Calculated properties

Ru(0001) (clean surface), C atom (in C2H5; bonded to 3 H and C; one of 2 alike) of reacted GaEt3 (split into C2H5Ga (on Ru) and 2 × C2H5 (on Ru)), coverage 0.99 × 10¹⁴ cm⁻² / RPBE ΔSCF on r²SCAN+rVV10 geometries (remark: its lab check passed, but had no case like this; other products may be lower) / C 1s BE (vs. E<sub>F</sub>, one-point calibration to experiment): 284.69 eV
NiSi(010) (clean surface, Pnma indexing, b = shortest axis), C atom (bonded to O and Co, and to Ni of the surface) of intact adsorbed Co(CO)3(NO), coverage 0.89 × 10¹⁴ cm⁻² / r²SCAN ΔSCF on r²SCAN+rVV10 geometries (remark: its lab check passed, but had no case like this; the thin slab distorts; the surface is metastable, as it has a lower form; partly dissociated, with a bond stretched by over 18%; a bond of the surface opens) / C 1s BE (vs. E<sub>F</sub>, one-point calibration to experiment): 285.90 eV
(2×1)-reconstructed Si(100) surface with each dimer atom capped by one Cl, C atom (in CH3; bonded to 3 H, and to Si of the surface) of reacted InMe3 (split into C2H6ClIn (with Cl from the slab, with no bond to the surface) and CH3 (on Si)), coverage 0.85 × 10¹⁴ cm⁻² / HSE06 ΔSCF on r²SCAN+rVV10 geometries (remark: its lab check passed, but had no case like this; other products may be lower) / C 1s XPS peak position on a binding-energy scale zeroed at the adsorbate-free surface's vacuum level and calibrated with one measured line: 289.47 eV
amorphous HfO<sub>2</sub> with a surface OH density of 6.7 nm⁻², C atom (bonded to 3 H and O; one of 4 alike) of intact adsorbed Hf(OMe)4, coverage 0.84 × 10¹⁴ cm⁻² / r²SCAN ΔSCF on r²SCAN+rVV10 geometries (remark: its lab check passed, but had no case like this; one small patch, and a learned potential made the glass) / C 1s XPS peak position on a binding-energy scale zeroed at the adsorbate-free surface's vacuum level and calibrated with one measured line: 290.65 eV
β-Si<sub>3</sub>N<sub>4</sub>(0001) surface with 6.0 NH<sub>2</sub> and 6.0 NH groups per nm², C atom (in C7H13N2Zr; bonded to 3 H and N; one of 2 alike) of the adsorbed product of the step N-Zr(C5H5)(NMe2)2* + NH3 → N-Zr(C5H5)(NH2)(NMe2)* + HNMe2 (earlier: ZrCp(NMe2)3 binds at N-H and loses NMe2 as HNMe2), coverage 0.67 × 10¹⁴ cm⁻² / HSE06 ΔSCF on r²SCAN+rVV10 geometries (remark: its lab check passed, but had no case like this; the product may have lower forms) / C 1s XPS peak position on a binding-energy scale zeroed at the adsorbate-free surface's vacuum level and calibrated with one measured line: 289.73 eV
Mo(110), with half a layer of O in threefold hollows (2×1), C atom (bonded to H, O and C, and to Mo of the surface) of intact adsorbed benzaldehyde, coverage 0.89 per nm² / r²SCAN ΔSCF on r²SCAN+rVV10 geometries (remark: its lab check passed, but had no case like this) / C 1s BE (vs. E<sub>F</sub>, one-point calibration to experiment): 284.20 eV
p(2×2) asymmetric-dimer reconstruction of clean Ge(100), C atom (bonded to 2 O and C) of intact adsorbed acetic acid, coverage 0.78 × 10¹⁴ cm⁻² / r²SCAN ΔSCF on r²SCAN+rVV10 geometries (remark: less sure, as electrons probably drifted into a level that the hole pulls down) / C 1s XPS peak position on a binding-energy scale zeroed at the adsorbate-free surface's vacuum level and calibrated with one measured line: 293.36 eV
amorphous Al<sub>2</sub>O<sub>3</sub> with a surface OH density of 7.2 nm⁻², C atom (bonded to 3 H and Al; one of 3 alike) of intact adsorbed AlMe3, coverage 0.90 × 10¹⁴ cm⁻² / HSE06 ΔSCF on r²SCAN+rVV10 geometries (remark: its lab check passed, but had no case like this; one small patch, and a learned potential made the glass; the surface is metastable, as it has a lower form; at best metastable, as a reacted form is lower; a bond of the surface opens) / C 1s XPS peak position on a binding-energy scale zeroed at the adsorbate-free surface's vacuum level and calibrated with one measured line: 287.89 eV
CH<sub>3</sub>-terminated amorphous SiO<sub>2</sub> (4.1 Si-CH<sub>3</sub> nm⁻²), C atom (in a molecule with no bond to the surface; bonded to 2 H and 2 C) of intact adsorbed Si(nPr)(OMe)3, coverage 0.69 × 10¹⁴ cm⁻² / HSE06 ΔSCF on r²SCAN+rVV10 geometries (remark: its lab check passed, but had no case like this; one small patch, and a learned potential made the glass) / C 1s XPS peak position on a binding-energy scale zeroed at the adsorbate-free surface's vacuum level and calibrated with one measured line: 289.61 eV
bare RuAl(110), C atom (bonded to H and 2 C, and to Ru of the surface) of intact adsorbed NiCp2, coverage 1.00 per nm² / PBEsol ΔSCF on r²SCAN+rVV10 geometries (remark: its lab check passed, but had no case like this; partly dissociated, with a bond stretched by over 18%) / C 1s BE (vs. E<sub>F</sub>, one-point calibration to experiment): 284.08 eV
Ir(111) (clean surface), C atom (bonded to 3 H and Pt; C-Pt 2.05 Å) of intact adsorbed Pt(MeCp)Me3, coverage 0.98 × 10¹⁴ cm⁻² / RPBE ΔSCF on r²SCAN+rVV10 geometries (remark: its lab check passed, but had no case like this; a charge-transfer final state, so the main line may lie higher) / C 1s BE (vs. E<sub>F</sub>, one-point calibration to experiment): 284.06 eV
clean C54-TiSi<sub>2</sub>(001), C atom (bonded to 3 H and C; one of 2 alike) of intact adsorbed iPrOH, coverage 0.64 × 10¹⁴ cm⁻² / PBEsol ΔSCF on r²SCAN+rVV10 geometries (remark: its lab check passed, but had no case like this; the thin slab distorts; the surface is metastable, as it has a lower form; the hole is probably overscreened in this small cell) / C 1s BE (vs. E<sub>F</sub>, one-point calibration to experiment): 286.06 eV
W(110) (clean surface), C atom (in C3H7Si; bonded to 2 H, C and Si) of reacted Si(nPr)Cl3 (split into C3H7Si (on W) and 3 × Cl (on W)), coverage 0.88 × 10¹⁴ cm⁻² / r²SCAN ΔSCF on r²SCAN+rVV10 geometries (remark: its lab check passed, but had no case like this; other products may be lower) / C 1s BE (vs. E<sub>F</sub>, one-point calibration to experiment): 283.98 eV
clean TiN(100), C atom (in C2H6N; bonded to 3 H and N; one of 2 alike) of the adsorbed product of the step SiMe2(NMe2)2 → SiMe2(NMe2)* + NMe2*, coverage 0.86 × 10¹⁴ cm⁻² / PBEsol ΔSCF on r²SCAN+rVV10 geometries (remark: its lab check passed, but had no case like this; the product may have lower forms; the hole is probably overscreened in this small cell) / C 1s BE (vs. E<sub>F</sub>, one-point calibration to experiment): 285.98 eV
gaseous propene, C atom (bonded to H and 2 C), molecule in isolation / RPBE ΔSCF on r²SCAN+rVV10 geometries / carbon 1s ionisation energy referred to the vacuum level and calibrated against one measured line: 290.70 eV / carbon 1s core-electron binding energy shift (ΔCEBE) from C bonded to 4 H in gaseous CH<sub>4</sub>: -0.14 eV
gaseous butylphosphonic acid (BuPO3H2), C atom (bonded to 2 H and 2 C; C-C 1.52 to 1.53 Å), isolated molecule / r²SCAN ΔSCF on r²SCAN+rVV10 geometries / carbon 1s ionisation energy referred to the vacuum level and calibrated against one measured line: 290.77 eV / carbon 1s core-electron binding energy shift (ΔCEBE) from C bonded to 4 H in gaseous CH<sub>4</sub>: -0.07 eV / C 1s initial-state shift vs. C bound to 4 H in CH<sub>4</sub>(g): 0.82 eV / final-state effect on the C 1s core-electron binding energy shift from C bonded to 4 H in gaseous CH<sub>4</sub>: -0.89 eV